Compound  Symmetry  Method  States at the Fermi level per eV per atom of its element (Ca 3d)  States at the Fermi level per eV per atom of its element (Pd 4d)  States at the Fermi level per eV per atom of its element (Sb 5s)  States at the Fermi level per eV per atom of its element (Sb 5p)
PdCa6Sb2  No. 189  r²SCAN+rVV10  0.34  0.048  0.008  0.16